Within DFT (r2SCAN), Sr₇Al₄Sn₉ [Fmm2, #42] is found to have a states at the Fermi level per eV per atom of its element (Sr 4d) of 0.40, a states at the Fermi level per eV per atom of its element (Al 3p) of 0.20, a states at the Fermi level per eV per atom of its element (Sn 5s) of 0.050 and a states at the Fermi level per eV per atom of its element (Sn 5p) of 0.26.
Sr₂LaCoMnO₇ [Cm, #8] was studied in r2SCAN+U, where its states at the Fermi level equals 0.11 per eV per atom.
Within DFT (r2SCAN), Ir₂TiSn [I4/mmm, #139] is found to have an absorption of a small sphere in water (400 to 700 nm) of 6.6 μm²/μm³ and an absorption of a small sphere in water (700 to 1350 nm) of 3.3 μm²/μm³.
Sb-121 Moessbauer spectrometry of CaTaSbO₆ [P3̄1c, #163] was studied in DFT (r2SCAN), where its isomer shift against InSb (Sb) equals 8.16 mm/s, its quadrupole coupling (Sb) equals -0.96 mm/s, its field gradient Vzz (Sb) equals 2.20 ×10²¹ V/m² and its field gradient's asymmetry (Sb) equals 0.00.
Within r2SCAN+U, CuFeAlO4 [P21] is found to have an elastic constant (C46) of 3.4 GPa.
LaPtAl5 [P4/mmm] was studied in DFT (r2SCAN), where its electrons per atom (filled shells, La 5d) equals 2.9, its band centre from the Fermi level (filled shells, La 5d) equals -2.70 eV, its electrons per atom (filled shells, La 4f) equals 0.2, its band centre from the Fermi level (filled shells, La 4f) equals -1.44 eV, its electrons per atom (filled shells, Pt 5d) equals 9.0 and its band centre from the Fermi level (filled shells, Pt 5d) equals -4.94 eV.
Ir₆Ga₃Sn₂B₂ [P6̄2m, #189] was studied in DFT (r2SCAN), where its reflectance (450 nm) equals 42 %, its reflectance (550 nm) equals 47 %, its reflectance (633 nm) equals 47 % and its reflectance (650 nm) equals 47 %.
Within DFT (r2SCAN), BaSrW₂O₈ [I4̄m2, #119] is found to have a nearest neighbours (W–O) of 1.78 Å, a nearest neighbours (Sr–O) of 2.60 Å and a nearest neighbours (Ba–O) of 2.63 Å.
K3ScIn2O6 [C2/m] was studied in DFT (r2SCAN), where its electron mass (along a) equals 0.34 m_e, its electron mass (along b) equals 0.35 m_e and its electron mass (normal to the ab plane) equals 0.55 m_e.
Pd9Cu3B5 [P-62m] was studied in DFT (r2SCAN), where its interband ε2 (0.5 eV) equals 47, its interband ε2 (0.75 eV) equals 48, its interband ε2 (1 eV) equals 44, its interband ε2 (1.25 eV) equals 49, its interband ε2 (1.5 eV) equals 27 and its interband ε2 (2 eV) equals 22.
Within DFT (r2SCAN), Ba₆In₂O [Fm3̄m, #225] is found to have an absorption of a small sphere in water (400 to 700 nm) of 28 μm²/μm³ and an absorption of a small sphere in water (700 to 1350 nm) of 9.0 μm²/μm³.
Within DFT (r2SCAN), MoFeSb [F4̄3m, #216] is found to have an interband ε2 (0.5 eV) of 41, an interband ε2 (0.75 eV) of 19, an interband ε2 (1 eV) of 9.5, an interband ε2 (1.25 eV) of 8.1, an interband ε2 (1.5 eV) of 13 and an interband ε2 (2 eV) of 31.
Ce₂Co₃Ge₅ [Ibam, #72] was studied in DFT (r2SCAN), where its net magnetic moment equals 0.01 μB per atom.
Within DFT (r2SCAN), Pd₅Bi₄ [C2/m, #12] is found to have an elastic constant (C46) of -7.7 GPa.
Within DFT (r2SCAN), CsH4F5 [I41/a] is found to have an electron density of states mass of 0.60 m_e, an effective density of conduction states at 300 K of 1.2e+19 per cm³, a distance to the next conduction band of 1.77 eV, a hole mass of 37 m_e, a hole density of states mass of 37 m_e and an effective density of valence states at 300 K of 5.7e+21 per cm³.
Within DFT (r2SCAN), Sc2Pt4SnSi [Amm2] is found to have a nearest neighbours (Pt–Si) of 2.49 Å, a nearest neighbours (Pt–Sn) of 2.63 Å and a nearest neighbours (Sc–Pt) of 2.87 Å.
Fe₂HfSn [Fm3̄m, #225] was studied in DFT (r2SCAN), where its interband ε2 (0.5 eV) equals 54, its interband ε2 (0.75 eV) equals 35, its interband ε2 (1 eV) equals 36, its interband ε2 (1.25 eV) equals 27, its interband ε2 (1.5 eV) equals 20 and its interband ε2 (2 eV) equals 13.
Y₃RhSe₂ [Immm, #71] was studied in DFT (r2SCAN), where its plasma frequency equals 2.46 eV, its rms Fermi velocity equals 3.33 ×10⁵ m/s, its resistivity times mean free path equals 29.9 ×10⁻¹⁶ Ω m², its lowest plasma frequency equals 1.99 eV, its highest plasma frequency equals 3.10 eV and its resistivity times mean free path along best axis equals 21.8 ×10⁻¹⁶ Ω m².
Within r2SCAN+rVV10 shifted to the HSE06 gap, Cs₂MgZnAs₂ [Ibam, #72] is found to have a refractive index at long wavelengths of 2.74, an electronic permittivity of 7.51, a refractive index at 589 nm of 3.22, a birefringence at long wavelengths of 0.160, a birefringence at 589 nm of 0.381 and an onset of direct absorption at 1 per μm of 2.00 eV.
CsYCdS₃ [Cmcm, #63] was studied in hybrid DFT (HSE06), where its computed band gap equals 3.77 eV.
V₃Cr₄Mn [P4/mmm, #123] was studied in DFT (r2SCAN), where its states at the Fermi level equals 0.66 per eV per atom.
Within DFT (r2SCAN), TiCr2Mn3 [P4/mmm] is found to have a resistivity times mean free path along worst axis of 14.4 ×10⁻¹⁶ Ω m² and a spin polarisation of current of 55 %.
AgCu₂SbS₄ [I4̄2m, #121] was studied in hybrid DFT (HSE06), where its computed least direct gap equals 0.71 eV, its computed band gap with spin-orbit coupling equals 0.71 eV and its computed least direct gap with spin-orbit coupling equals 0.71 eV.
Sc₃CuN [Imma, #74] was studied in DFT (r2SCAN), where its elastic constant (C11) equals 203 GPa, its elastic constant (C12) equals 77.8 GPa, its elastic constant (C13) equals 63.8 GPa, its elastic constant (C22) equals 193 GPa, its elastic constant (C23) equals 78.3 GPa and its elastic constant (C33) equals 219 GPa.